- tetragonal NiPd3Zn12 in P4/mmm, tetragonal: r2SCAN imaginary part of the interband dielectric function at 3 eV 9.8, imaginary part of the interband dielectric function at 5 eV 7.1
- monoclinic K3La2ThS6 in C2/m, monoclinic: r2SCAN+rVV10 imaginary part of the interband dielectric function at 0.5 eV 0.87, imaginary part of the interband dielectric function at 0.75 eV 0.78, imaginary part of the interband dielectric function at 1 eV 1.2, imaginary part of the interband dielectric function at 1.25 eV 0.95, imaginary part of the interband dielectric function at 1.5 eV 0.61, imaginary part of the interband dielectric function at 2 eV 1.6
- tetragonal Sc2Ni6P5 in I4/mmm, tetragonal: r2SCAN imaginary part of the interband dielectric function at 3 eV 13, imaginary part of the interband dielectric function at 5 eV 8.4
- MnCuAl in P4/nmm: r2SCAN imaginary part of the interband dielectric function at 0.5 eV 70, imaginary part of the interband dielectric function at 0.75 eV 46, imaginary part of the interband dielectric function at 1 eV 31, imaginary part of the interband dielectric function at 1.25 eV 21, imaginary part of the interband dielectric function at 1.5 eV 21, imaginary part of the interband dielectric function at 2 eV 26
- tetragonal titanium monosulfide in I41md, tetragonal: r2SCAN imaginary part of the interband dielectric function at 3 eV 11, imaginary part of the interband dielectric function at 5 eV 7.4
- cubic CaPt3O4 in Pm-3n, cubic: r2SCAN imaginary part of the interband dielectric function at 0.5 eV 25, imaginary part of the interband dielectric function at 0.75 eV 12, imaginary part of the interband dielectric function at 1 eV 25, imaginary part of the interband dielectric function at 1.25 eV 13, imaginary part of the interband dielectric function at 1.5 eV 12, imaginary part of the interband dielectric function at 2 eV 10
- DyRu4B4 in I41/acd: r2SCAN imaginary part of the interband dielectric function at 0.5 eV 35, imaginary part of the interband dielectric function at 0.75 eV 21, imaginary part of the interband dielectric function at 1 eV 29, imaginary part of the interband dielectric function at 1.25 eV 35, imaginary part of the interband dielectric function at 1.5 eV 31, imaginary part of the interband dielectric function at 2 eV 28
- rhombohedral La2Pt15Au2 in R-3m, rhombohedral: r2SCAN imaginary part of the interband dielectric function at 0.5 eV 150, imaginary part of the interband dielectric function at 0.75 eV 62, imaginary part of the interband dielectric function at 1 eV 45, imaginary part of the interband dielectric function at 1.25 eV 39, imaginary part of the interband dielectric function at 1.5 eV 29, imaginary part of the interband dielectric function at 2 eV 21